clean Ru(0001) vs. amorphous Al2O3 with 7.2 OH/nm², initial uptake of bis(ethylcyclopentadienyl)ruthenium after the inhibitor acetic acid (100 Pa; a full layer wherever it stays), under 10 Pa of precursor by transition-state theory on optB88-vdW//r²SCAN+rVV10 (no better than guessing on published processes) (remark: r2SCAN+rVV10 missed its lab check on sticking probabilities; first steps on ideal surfaces, not a film's selectivity; one patch of a glass that a learned potential made; the slab has a lower form; this approach missed its lab check on selectivity; uptake on Al2O3 may be too low; uptake on Ru(0001) is rough) -> log10(R_Ru(0001)/R_Al2O3) for uptake at 150 °C 13.6, log10(R_Ru(0001)/R_Al2O3) for uptake at 250 °C 11.2, log10(R_Ru(0001)/R_Al2O3) for uptake at 350 °C 9.6